Simulation summary

Within HSE03, ZrCr2MnO8 in Cm, #8 (same cell size and shape as TiCr2MnO8) is found to have a net moment of 0.58 μB/atom.
Within hybrid DFT (HSE06), BaSrTl2I6 in R3, #146 (+4.5% uniaxial strain parallel to [0001]) is found to have an onset of strong absorption (10 per μm) of 4.506 eV, a reflectance at 589 nm of 11.18 %, a refractive index at 589 nm of 2.005, an extinction coefficient at 589 nm of 0.000, a refractive index at 193 nm of 1.716 and an extinction coefficient at 193 nm of 1.556.
MoTiSiC3 in P3m1, #156 was studied in PET-OMat-S (machine-learned potential) (remark: doubtful: the cell is unstable against strain in DFT), where its elastic constant C44 equals 29.58 GPa and its Poisson's ratio (Hill average) equals 0.360.
Cu3Pd3C2 in R32 (on the lattice of Cu3Ni3C2) was studied in DFT (PBEsol), where its density of states within about 0.2 eV of the Fermi level equals 0.414 states/eV per atom.